First-principles data

formula & symmetry & method & result \\
\hline
gadolinium yttrium oxide Gd$_3$YO$_6$ & R-3 & r2SCAN & calculated VBM–CBM gap 4.35 eV \\
natrotantite (Ta$_4$Na$_2$O$_{11}$) & - & r2SCAN & ΔE$_f$ -2.99 eV atom⁻¹ \\